BeBr2·H2O in Cmc21, No. 36 | r²SCAN+rVV10 | formation energy from the elements -1.12 eV atom⁻¹
AgNaCl5 in C2/c, No. 15 | r²SCAN+rVV10 | formation energy from the elements -0.84 eV atom⁻¹
GaMg2NaS4 in I-42m, No. 121 | DFT-r2SCAN | formation energy from the elements -1.37 eV atom⁻¹
InK3Si2O7 in P63/mmc, No. 194 | DFT-r2SCAN | formation energy from the elements -2.50 eV atom⁻¹
Al4Co3Mn in P4/mmm, No. 123 | DFT-r2SCAN | formation energy from the elements -0.47 eV atom⁻¹
Pd3Rh2Y in Cmmm, No. 65 | DFT-r2SCAN | formation energy from the elements -0.42 eV atom⁻¹
Y2Pd15Ag2 in R-3m | DFT-r2SCAN | formation energy from the elements -0.33 eV atom⁻¹
PdLi2 in P6/mmm, No. 191 | DFT-r2SCAN | formation energy from the elements -0.34 eV atom⁻¹
Ce3K3GeSe8 in R-3m, No. 166 | r²SCAN+rVV10 | formation energy from the elements -1.60 eV atom⁻¹
Al2CoFe4 in R-3m, No. 166 | DFT-r2SCAN | formation energy from the elements -0.21 eV atom⁻¹
Zn2MgSr3 in P4/mmm, No. 123 | DFT-r2SCAN | formation energy from the elements -0.12 eV atom⁻¹
Ca6Au2In in Immm | DFT-r2SCAN | formation energy from the elements -0.57 eV atom⁻¹